DFT results

β-ZrF4(100) slab, ligand transfer F* + HBr → Br* + HF, which hands Br to a top Zr atom (originally bonded to 6 F), cell area 1.54 nm²
functional: rev-vdW-DF2//r²SCAN+rVV10
remark: r2SCAN+rVV10 missed its lab check on barriers; a barrierless path may exist; a more strongly bound state lies off this path
overall barrier (largest rise from any state to a later one, desorption included): 0.73 eV

Co in No. 225, interstitial O paired with Ti substituting for Co, 108 sites, d = 3.96 Å, 1 shared host neighbour, O 6-fold coordinated by Co, antiparallel magnetic moments
functional: r2SCAN
magnetic moment of Ti: 0.73 μB
magnetic moment of O: 0.17 μB